{"compound": "Rh4Zn3Ge", "space_group": "I4/mmm", "method": "r²SCAN", "absorption of a small sphere in water (400 to 700 nm) [μm²/μm³]": 16, "absorption of a small sphere in water (700 to 1350 nm) [μm²/μm³]": 7.6}
{"compound": "Ga1 Pd1 Sn1", "space_group": "F-43m", "method": "r²SCAN", "absorption of a small sphere in water (400 to 700 nm) [μm²/μm³]": 11, "absorption of a small sphere in water (700 to 1350 nm) [μm²/μm³]": 5.8}
{"compound": "Ir1 O4 Rh1", "space_group": "I4_1md", "method": "r²SCAN", "absorption of a small sphere in water (400 to 700 nm) [μm²/μm³]": 14, "absorption of a small sphere in water (700 to 1350 nm) [μm²/μm³]": 16}
{"compound": "Mo7 Nb3", "space_group": "C2/m", "method": "r²SCAN", "absorption of a small sphere in water (400 to 700 nm) [μm²/μm³]": 10, "absorption of a small sphere in water (700 to 1350 nm) [μm²/μm³]": 3.7}